Crystal, Symmetry, Method, Result
GeSb2TeY4, "P2/m, No. 10", r2SCAN+rVV10, 5s-projected electron count per Sb site in the occupied bands 1.5; normalized first moment of the occupied Sb 5s projected density of states about E_F -9.18 eV; 5p-projected electron count per Sb site in the occupied bands 3.9; normalized first moment of the occupied Sb 5p projected density of states about E_F -2.26 eV; 5s-projected electron count per Te site in the occupied bands 1.6; normalized first moment of the occupied Te 5s projected density of states about E_F -12.22 eV
Ac2Au3Al4Sn, P-4m2, r²SCAN, 6d-projected electron count per Ac site in the occupied bands 2.4; normalized first moment of the occupied Ac 6d projected density of states about E_F -2.67 eV; 5f-projected electron count per Ac site in the occupied bands 0.4; normalized first moment of the occupied Ac 5f projected density of states about E_F -3.23 eV; 5d-projected electron count per Au site in the occupied bands 9.5; normalized first moment of the occupied Au 5d projected density of states about E_F -5.38 eV
C14H14CdO8, P-1, r2SCAN+rVV10, 2p-projected electron count per O site in the occupied bands 4.7; band center ε_2p − E_VBM of occupied O states -4.58 eV
Mg2RuSi2, "C2/m, No. 12", r²SCAN, 4d-projected electron count per Ru site in the occupied bands 7.8; normalized first moment of the occupied Ru 4d projected density of states about E_F -2.72 eV; 3p-projected electron count per Si site in the occupied bands 3.3; normalized first moment of the occupied Si 3p projected density of states about E_F -3.52 eV
Cr4CuRhSe8, "F-43m, No. 216", r²SCAN, 4p-projected electron count per Se site in the occupied bands 4.6; normalized first moment of the occupied Se 4p projected density of states about E_F -3.46 eV
C4IrTi6, "Cmcm, No. 63", r²SCAN, 3d-projected electron count per Ti site in the occupied bands 2.8; normalized first moment of the occupied Ti 3d projected density of states about E_F -2.56 eV; 5d-projected electron count per Ir site in the occupied bands 8.0; normalized first moment of the occupied Ir 5d projected density of states about E_F -3.26 eV; 2p-projected electron count per C site in the occupied bands 3.4; normalized first moment of the occupied C 2p projected density of states about E_F -3.06 eV
CeCmZr2O7, "Imma, No. 74", r2SCAN+U, 5d-projected electron count per Ce site in the occupied bands 1.1; band center ε_5d − E_VBM of occupied Ce states -5.02 eV; 4f-projected electron count per Ce site in the occupied bands 1.2; band center ε_4f − E_VBM of occupied Ce states -0.38 eV; occupation number n_6d per Cm atom 1.1; mean energy of filled Cm 6d states referenced to the top of the valence band -5.03 eV
SnTe5Zr4, "C2/m, No. 12", r2SCAN+rVV10, 4d-projected electron count per Zr site in the occupied bands 3.0; normalized first moment of the occupied Zr 4d projected density of states about E_F -2.84 eV; 5s-projected electron count per Sn site in the occupied bands 1.4; normalized first moment of the occupied Sn 5s projected density of states about E_F -8.24 eV; 5p-projected electron count per Sn site in the occupied bands 3.1; normalized first moment of the occupied Sn 5p projected density of states about E_F -2.76 eV
Se3Ti2, "P21/m, No. 11", r²SCAN, 3d-projected electron count per Ti site in the occupied bands 2.8; normalized first moment of the occupied Ti 3d projected density of states about E_F -2.51 eV; 4p-projected electron count per Se site in the occupied bands 4.6; normalized first moment of the occupied Se 4p projected density of states about E_F -3.62 eV
BiNb2Ti4, "C2, No. 5", r²SCAN, 3d-projected electron count per Ti site in the occupied bands 2.9; normalized first moment of the occupied Ti 3d projected density of states about E_F -1.23 eV; 4d-projected electron count per Nb site in the occupied bands 4.4; normalized first moment of the occupied Nb 4d projected density of states about E_F -1.70 eV; 6s-projected electron count per Bi site in the occupied bands 1.6; normalized first moment of the occupied Bi 6s projected density of states about E_F -12.02 eV
AlCo2ScY, "Imm2, No. 44", r²SCAN, 3p-projected electron count per Al site in the occupied bands 2.5; normalized first moment of the occupied Al 3p projected density of states about E_F -2.61 eV
NbNi2Sb, "P63/mmc, No. 194", r²SCAN, 3d-projected electron count per Ni site in the occupied bands 8.9; normalized first moment of the occupied Ni 3d projected density of states about E_F -2.75 eV; 4d-projected electron count per Nb site in the occupied bands 4.4; normalized first moment of the occupied Nb 4d projected density of states about E_F -3.19 eV; 5s-projected electron count per Sb site in the occupied bands 1.5; normalized first moment of the occupied Sb 5s projected density of states about E_F -11.45 eV
BiCdTe3Tl, "P21/m, No. 11", r2SCAN+rVV10, 6s-projected electron count per Tl site in the occupied bands 1.9; band center ε_6s − E_VBM of occupied Tl states -4.65 eV; 6p-projected electron count per Tl site in the occupied bands 1.1; 6s-projected electron count per Bi site in the occupied bands 2.0; band center ε_6s − E_VBM of occupied Bi states -10.39 eV; 6p-projected electron count per Bi site in the occupied bands 2.6
Cu2MgY, "Fm-3m, No. 225", r²SCAN, 4d-projected electron count per Y site in the occupied bands 2.7; normalized first moment of the occupied Y 4d projected density of states about E_F -1.98 eV; 3d-projected electron count per Cu site in the occupied bands 9.7; normalized first moment of the occupied Cu 3d projected density of states about E_F -3.03 eV
CeCl6In2Rb, "R3, No. 146", r2SCAN+U, 4p-projected electron count per Rb site in the occupied bands 6.0; band center ε_4p − E_VBM of occupied Rb states -10.34 eV; 5d-projected electron count per Ce site in the occupied bands 1.5; 4f-projected electron count per Ce site in the occupied bands 1.2; band center ε_4f − E_VBM of occupied Ce states -0.20 eV; 5s-projected electron count per In site in the occupied bands 1.9
ZrCuZn, P-62m, r²SCAN, 4d-projected electron count per Zr site in the occupied bands 3.4; normalized first moment of the occupied Zr 4d projected density of states about E_F -1.94 eV; 3d-projected electron count per Cu site in the occupied bands 9.6; normalized first moment of the occupied Cu 3d projected density of states about E_F -3.57 eV; 3d-projected electron count per Zn site in the occupied bands 9.9; normalized first moment of the occupied Zn 3d projected density of states about E_F -7.19 eV
Co3MnZn, "Cmcm, No. 63", r²SCAN, 3d-projected electron count per Mn site in the occupied bands 5.8; normalized first moment of the occupied Mn 3d projected density of states about E_F -2.05 eV; 3d-projected electron count per Co site in the occupied bands 7.8; normalized first moment of the occupied Co 3d projected density of states about E_F -2.46 eV; 3d-projected electron count per Zn site in the occupied bands 9.9; normalized first moment of the occupied Zn 3d projected density of states about E_F -7.22 eV
BiZr2, "I4/mmm, No. 139", r²SCAN, 4d-projected electron count per Zr site in the occupied bands 3.2; normalized first moment of the occupied Zr 4d projected density of states about E_F -1.70 eV; 6s-projected electron count per Bi site in the occupied bands 1.5; normalized first moment of the occupied Bi 6s projected density of states about E_F -11.91 eV; 6p-projected electron count per Bi site in the occupied bands 3.6; normalized first moment of the occupied Bi 6p projected density of states about E_F -3.68 eV
Cu3IrLa2, "Fmmm, No. 69", r²SCAN, 3d-projected electron count per Cu site in the occupied bands 9.7; normalized first moment of the occupied Cu 3d projected density of states about E_F -3.18 eV
LiHSeO3 (lithium hydrogen selenite), "P212121, No. 19", r²SCAN, 1s-projected electron count per H site in the occupied bands 0.4; band center ε_1s − E_VBM of occupied H states -6.55 eV; 4p-projected electron count per Se site in the occupied bands 2.1; band center ε_4p − E_VBM of occupied Se states -4.49 eV; 2p-projected electron count per O site in the occupied bands 5.0; band center ε_2p − E_VBM of occupied O states -2.52 eV
Ir4RuW5, "P4/mmm, No. 123", r²SCAN, 5d-projected electron count per W site in the occupied bands 4.9; normalized first moment of the occupied W 5d projected density of states about E_F -3.19 eV; 4d-projected electron count per Ru site in the occupied bands 7.2; normalized first moment of the occupied Ru 4d projected density of states about E_F -2.75 eV; 5d-projected electron count per Ir site in the occupied bands 7.8; normalized first moment of the occupied Ir 5d projected density of states about E_F -3.72 eV
GaLi4, "R-3m, No. 166", r²SCAN, 4s-projected electron count per Ga site in the occupied bands 1.5; normalized first moment of the occupied Ga 4s projected density of states about E_F -5.79 eV; 4p-projected electron count per Ga site in the occupied bands 3.3; normalized first moment of the occupied Ga 4p projected density of states about E_F -1.16 eV
Li5Hg4Pb, P4/mmm, r²SCAN, 5d-projected electron count per Hg site in the occupied bands 10; normalized first moment of the occupied Hg 5d projected density of states about E_F -7.66 eV; 6s-projected electron count per Pb site in the occupied bands 1.7; normalized first moment of the occupied Pb 6s projected density of states about E_F -8.45 eV; 6p-projected electron count per Pb site in the occupied bands 3.0; normalized first moment of the occupied Pb 6p projected density of states about E_F -2.19 eV
Tl3Cr2Cl7, I4/mmm, r2SCAN+U+rVV10, 6s-projected electron count per Tl site in the occupied bands 2.0; normalized first moment of the occupied Tl 6s projected density of states about E_F -5.21 eV; 6p-projected electron count per Tl site in the occupied bands 0.7; 3d-projected electron count per Cr site in the occupied bands 4.6; normalized first moment of the occupied Cr 3d projected density of states about E_F -2.58 eV; 3p-projected electron count per Cl site in the occupied bands 5.5
Gd2SbI2, P-3m1, r2SCAN+rVV10, 5d-projected electron count per Gd site in the occupied bands 2.1; 4f-projected electron count per Gd site in the occupied bands 7.1; normalized first moment of the occupied Gd 4f projected density of states about E_F -6.39 eV; 5s-projected electron count per Sb site in the occupied bands 1.5; normalized first moment of the occupied Sb 5s projected density of states about E_F -9.88 eV; 5p-projected electron count per Sb site in the occupied bands 3.8
BiLa4NSn, "Cmcm, No. 63", r2SCAN+rVV10, 5p-projected electron count per Sn site in the occupied bands 3.1; normalized first moment of the occupied Sn 5p projected density of states about E_F -1.66 eV; 6s-projected electron count per Bi site in the occupied bands 1.6; normalized first moment of the occupied Bi 6s projected density of states about E_F -11.00 eV; 6p-projected electron count per Bi site in the occupied bands 3.7; normalized first moment of the occupied Bi 6p projected density of states about E_F -2.55 eV
As3Ba8I4Rh, "R-3m, No. 166", r2SCAN+rVV10, 4p-projected electron count per As site in the occupied bands 5.0; band center ε_4p − E_VBM of occupied As states -0.33 eV; 5p-projected electron count per I site in the occupied bands 5.7; band center ε_5p − E_VBM of occupied I states -3.43 eV
Ca2Na3Se6Ta, "C2/m, No. 12", r2SCAN+rVV10, 5d-projected electron count per Ta site in the occupied bands 3.4; 4p-projected electron count per Se site in the occupied bands 5.0; band center ε_4p − E_VBM of occupied Se states -1.84 eV
Al2CRhTa3, "Fd-3m, No. 227", r²SCAN, 2p-projected electron count per C site in the occupied bands 3.3; normalized first moment of the occupied C 2p projected density of states about E_F -4.85 eV
NbSnTiV, "F-43m, No. 216", r²SCAN, 3d-projected electron count per Ti site in the occupied bands 3.0; normalized first moment of the occupied Ti 3d projected density of states about E_F -1.74 eV; 4d-projected electron count per Nb site in the occupied bands 4.5; normalized first moment of the occupied Nb 4d projected density of states about E_F -2.10 eV; 3d-projected electron count per V site in the occupied bands 3.9; normalized first moment of the occupied V 3d projected density of states about E_F -1.70 eV
LaSc2Y, "Fm-3m, No. 225", r²SCAN, 3d-projected electron count per Sc site in the occupied bands 1.6; normalized first moment of the occupied Sc 3d projected density of states about E_F -0.83 eV
Ca3Ag2In4, C2/m, r²SCAN, 4d-projected electron count per Ag site in the occupied bands 9.8; normalized first moment of the occupied Ag 4d projected density of states about E_F -4.87 eV; 5s-projected electron count per In site in the occupied bands 1.3; normalized first moment of the occupied In 5s projected density of states about E_F -5.56 eV; 5p-projected electron count per In site in the occupied bands 2.8; normalized first moment of the occupied In 5p projected density of states about E_F -2.02 eV